Simulation summary

compound & system & method & remark & result \\
\hline
α-cristobalite SiO$_{2}$(101) with single silanols (one OH per surface Si) at 4.9 per nm² & reaction O-GaEt2* + OH → O-GaEt(OH)* + Et (ligand's substitution by a radical; following O-H* + GaEt3 → O-GaEt2* + C2H6; the grafted Ga is bonded to one O and one OH of the surface), 1.63 nm² supercell & ωB97M-V//r2SCAN+rVV10 & not checked against measurements & energy change on going from the separated reactants to the separated products -1.56 eV; reaction energy for the lowest-energy site found, between separated reactants and separated products -1.78 eV; ΔE$_{rxn}$ from the separated reactants to the adsorbed products, prior to desorption -1.88 eV; energy cost of desorbing the gaseous product from the surface 0.32 eV \\
dissociation of adsorbed SiH$_{3}$CH$_{3}$ into adsorbed CH$_{3}$ and SiH$_{3}$ on the Si-terminated (112) surface of tetragonal MoSi$_{2}$ carrying 1.8 C$_{6}$H$_{6}$ per nm² & supercell area of 1.65 nm² & rev-vdW-DF2 & not checked against measurements; an adsorbed state may be short-lived & reaction energy for separately adsorbed reactants and products -0.54 eV \\
the reaction AlH(CH3)2* → AlH(CH3)* + CH3* on Al/Ni-terminated NiAl(110) precovered with 3.2 CH2CHCH2 per nm² & 0.94 nm² cell & r2SCAN+rVV10//rev-vdW-DF2 & this method puts whole depositions too far uphill & reaction energy for separately adsorbed reactants and products 0.09 eV \\
C–SiCl$_{3}$ bond scission in cyclo[C(CH$_{3}$)(SiCl$_{3}$)CHCHCHCH]* giving (MeCp)* + SiCl$_{3}$* on Si-terminated ZrSi$_{2}$(021) (lattice axes c < a < b) & - & RPBE//rev-vdW-DF2 & not checked against measurements & reaction energy for separately adsorbed reactants and products -0.90 eV \\
reaction Al(EtCp)Cl2* → AlCl2* + (EtCp)* on Al-terminated Ni2Al3(10-11) & - & rev-vdW-DF2 & this method puts whole depositions too far uphill & reaction energy for separately adsorbed reactants and products -0.31 eV \\
Ta(CH$_{2}$)* → Ta* + CH$_{2}$* on the N-terminated ε-TaN(10-11) surface & - & r2SCAN+rVV10//rev-vdW-DF2 & this method puts whole depositions too far uphill & reaction energy for separately adsorbed reactants and products 0.48 eV \\
CH$_{3}$CHCH$_{2}$N(CH$_{3}$)CH$_{3}$* → CH$_{3}$CHCHN(CH$_{3}$)CH$_{3}$* + H* step on the (101) face of Al/Cu-terminated θ-CuAl$_{2}$ & - & rev-vdW-DF2 & not checked against measurements & reaction energy for separately adsorbed reactants and products 0.45 eV \\
dissociation of adsorbed N$_{2}$H$_{4}$ into 2 adsorbed NH$_{2}$ on Ir(111) with 2.9 preadsorbed CH$_{2}$CHCH$_{2}$ per nm² & supercell area of 1.03 nm² & optB88-vdW//rev-vdW-DF2 & not checked against measurements & reaction energy for separately adsorbed reactants and products -1.25 eV \\
Co(CO)$_{2}$(NO)* → Co(CO)$_{2}$* + NO* on Co/Si-terminated CoSi$_{2}$(110) & - & r2SCAN+rVV10//rev-vdW-DF2 & this method puts whole depositions too far uphill & reaction energy for separately adsorbed reactants and products -0.02 eV \\
the reaction Ti(N(CH3)2)2Cl2* → Ti(CH3NCH2)(N(CH3)2)Cl2* + H* on Si-terminated C49-TiSi2(021) (axes a < c < b) & - & RPBE//rev-vdW-DF2 & this method puts whole depositions too far uphill & reaction energy for separately adsorbed reactants and products 0.13 eV \\
slab of Ge(110) whose top-layer atoms are each capped with one H & etch step F2(g) → 2 F (together on the site's own Ge), with the surface's Ge-Ge (the named bond) and Ge-F parted, and Ge-F formed (the first reaction of F2 near the Ge-Ge back bond of (*Ge)(*GeH)2GeF), cell area 1.36 nm² & HSE06-D3(BJ)//r2SCAN+rVV10 & not checked against measurements & reaction energy from separated reactants to product -5.93 eV \\
*MoCl$_{4}$ + *SiI$_{3}$ → *MoCl$_{3}$ + *SiClI$_{3}$ on Si-terminated Mo$_{5}$Si$_{3}$(110) & - & r2SCAN+rVV10//rev-vdW-DF2 & this method puts whole depositions too far uphill; a bond is so stretched that an adsorbate may be little more than its pieces & reaction energy for separately adsorbed reactants and products -1.19 eV \\
reaction HfH(cyclo[CCHCHCHCH])Cp(NH)Cl* → HfH(cyclo[CCHCHCHCH])(NH)Cl* + (Cp)* on Hf/N-terminated HfN(100) & - & RPBE//rev-vdW-DF2 & this method puts whole depositions too far uphill & reaction energy for separately adsorbed reactants and products 0.38 eV \\
Si(001)-2×1, otherwise clean & reaction I* + H* → HI(g) (recombinative desorption) at neighbouring atoms of two dimers in one row (Si-I and Ge-H), cell area 2.36 nm² & HSE06-D3(BJ)//r2SCAN+rVV10 & not checked against measurements; a state with two lone dangling bonds may have a lower, spin-polarized form & E(separated products) − E(initial state) 2.51 eV \\
reaction Al(CH3)* + H* → Al* + CH4* on Al/Cu-terminated η2-CuAl(001) (axes b < c < a) & - & optB88-vdW//rev-vdW-DF2 & this method puts whole depositions too far uphill & reaction energy for separately adsorbed reactants and products 0.01 eV \\
bare ZnS(110) (zinc-blende phase) & etch step HF(g) → F (on 1 Zn) + H (on 1 S), with the surface's Zn-S parted (HF splitting its H-F bond, starting over Zn and S), 1.22 nm² supercell & RPBE//r2SCAN+rVV10 & not checked against measurements; the product is barely a minimum & reaction energy from the separated reactants to the product 0.61 eV \\
dissociation of adsorbed Si$_{3}$H$_{8}$ into SiH$_{3}$SiH$_{2}$SiH$_{2}$* and H* on Si-terminated NbSi$_{2}$(10-12) bearing 3.9 N(CH$_{3}$)$_{2}$ per nm² & supercell area of 1.53 nm² & RPBE//rev-vdW-DF2 & not checked against measurements; an adsorbed state may be short-lived; it may split as it lands; the layer rearranges into a higher form than its reference, and a lower one may exist; an adsorbate has partly split & reaction energy for separately adsorbed reactants and products 0.59 eV \\
reaction Mo((CH3)3CN)Cl2* → Mo((CH3)3CN)Cl* + Cl* on Mo(110) & - & r2SCAN+rVV10//rev-vdW-DF2 & this method puts whole depositions too far uphill; a bond is so stretched that an adsorbate may be little more than its pieces & reaction energy for separately adsorbed reactants and products -0.76 eV \\
the reaction CH3C(N)NCH2O* → CH3C(N)NCH2* + O* on Cu(111) & - & optB88-vdW//rev-vdW-DF2 & not checked against measurements & reaction energy for separately adsorbed reactants and products 0.53 eV \\
Si(100)-(2×1), with one I on each dimer atom & etch step (*Si)2(*SiI)SiI + Br(g) → (*Si)2SiIBr + *SiI• (Br• breaking the Si-Si dimer bond), 1.18 nm² cell & RPBE//r2SCAN+rVV10 & not checked against measurements; a ligand bridges two atoms, which the equation doesn't show; includes the strain of a crowded layer; without the halogen atom's spin-orbit coupling & reaction energy from the separated reactants to the product 1.10 eV \\
reaction cyclo[C(CH3)(NCH3)N(CH3)Si]* → SiC(CH3)(NCH3)2* on Ni/Si-terminated NiSi(010) (axes b < a < c) & - & r2SCAN+rVV10//rev-vdW-DF2 & not checked against measurements; a bond is so stretched that an adsorbate may be little more than its pieces; the surface itself rearranges; a pose that displaces a surface atom is lower & reaction energy for separately adsorbed reactants and products -0.11 eV \\
β-Si$_{3}$N$_{4}$(0001) with NH$_{2}$ and NH coverages of 6.0 and 6.0 nm⁻² & etch step (*N)2(*NH)SiH + HCl(g) → (*N)2(*NH)SiCl + H2(g) (HCl replacing H), cell area 1.50 nm² & rev-vdW-DF2//r2SCAN+rVV10 & not checked against measurements & ΣE(isolated products) − ΣE(isolated reactants) -1.00 eV; ΔE (separated reactants → adsorbed products) -1.06 eV; energy required to desorb the volatile reaction product 0.06 eV \\
reaction AlH2(Me-amd)* → AlH(Me-amd)* + H* on Al/Ru-terminated RuAl(110) & Me-amd: N,N'-dimethylacetamidinate & rev-vdW-DF2 & this method puts whole depositions too far uphill & reaction energy for separately adsorbed reactants and products 0.08 eV \\
conversion of adsorbed HCHO to adsorbed CH$_{2}$ plus adsorbed oxygen on Ru(0001) covered beforehand by 1.3 DMPD per nm² & 1.59 nm² cell, dmpd: 2,4-dimethylpentadienyl & rev-vdW-DF2 & not checked against measurements & reaction energy for separately adsorbed reactants and products -1.01 eV \\